Formula, System, Functional, Remark, C_Q(¹⁷O) [MHz]
amorphous InGaZnO4 of low density (5.24 g/cm³), "O atom (bonded to 2 In and 2 Zn; to 2 In and 1 Zn without the defect; 2.48 Å from the defect) at an O vacancy holding one H (charge -1; as H on metal; the missing O was bonded to 1 In, 1 Ga and 1 Zn; nearest metals In at 1.5 Å, Ga at 1.7 Å, Zn at 1.9 Å, Zn at 3.4 Å and Zn at 3.4 Å)", HSE06 on r²SCAN geometries, "such values missed their lab check; a learned potential made the glass; metals trap two of the electrons, and in HSE06 such forms are almost never as stable as charge +1", 3.52